Calculated properties

tungsten disulfide, free-standing 2D crystal by LDA => calculated smallest direct gap 1.784 eV
hexagonal ordered Hf2In0.5Al0.5C (space group P-6m2, no. 187) by PET-OMat-S (machine-learned potential) (remark: without LO-TO splitting) => highest phonon wavenumber at q = 0 (without LO–TO splitting) 596 cm⁻¹